Computed values

Ni8Rh3 in C2/m / r2SCAN / bulk modulus 224 GPa
Ba2SrB18 in No. 123 / r2SCAN / bulk modulus 151 GPa
Ca2PrRh in No. 63 / r2SCAN / bulk modulus 30 GPa
zinc orthotellurate in No. 15 / r2SCAN / bulk modulus 137 GPa
La4Bi2Te in I-42d / r2SCAN+rVV10 / bulk modulus 57 GPa
MgZn2Se3 in No. 36 / r2SCAN+rVV10 / bulk modulus 61 GPa
Hf4C3 in C2/m / r2SCAN / bulk modulus 199 GPa
La4GeAsTe2 in No. 10 / r2SCAN / bulk modulus 60 GPa
tetragonal lithium metaborate / r2SCAN / bulk modulus 172 GPa
WZnAl2 in I-4m2 / r2SCAN / bulk modulus 161 GPa
La3Ti2N6 in I4/mmm / r2SCAN / bulk modulus 163 GPa
Rb2Na2TiO4 in I-42m / r2SCAN / bulk modulus 32 GPa
Pd4Ag3 in R-3m / r2SCAN / bulk modulus 148 GPa
Mg2ZrIr3 in No. 65 / r2SCAN / bulk modulus 176 GPa
ordered CdSe0.8S0.2 in No. 44 / r2SCAN+rVV10 / bulk modulus 56 GPa
Fe4Al3 in No. 139 / r2SCAN / bulk modulus 141 GPa
Ti3GeC2 in P63/mmc / r2SCAN / bulk modulus 188 GPa [lab value: bulk modulus 169 GPa (sound velocities)]
Nb2BN in Cmcm / r2SCAN / bulk modulus 299 GPa
Ca3MoO6 in No. 14 / r2SCAN / bulk modulus 130 GPa
ZrTe2O8 in No. 15 / r2SCAN / bulk modulus 155 GPa
Bi3Se2S in P-3m1 / r2SCAN+D4 / bulk modulus 32 GPa
La3CoGa10 in No. 71 / PBEsol / bulk modulus 81 GPa
CaMgO2 in R-3m / r2SCAN+U / bulk modulus 136 GPa
HgTl2O in R3m / r2SCAN / bulk modulus 21 GPa